{"compound": "tetragonal AcCuOTe", "space_group": "#129", "method": "LDA+U", "volume [Å³ per atom]": 20}
{"compound": "orthorhombic CuSi", "space_group": "#71", "system": "under 2.5 GPa pressure", "method": "HSE06 hybrid DFT", "volume [Å³ per atom]": 14}
{"compound": "tetragonal AuI4Rb5", "space_group": "#139", "system": "biaxially strained by +1.5% in the (001) plane", "method": "PET-OMat-S (machine-learned potential)", "volume [Å³ per atom]": 53}
{"compound": "Ga2AlAsSb2", "space_group": "P3m1", "system": "+1.5% uniaxial strain along [0001]", "method": "DFT-LDA", "volume [Å³ per atom]": 26}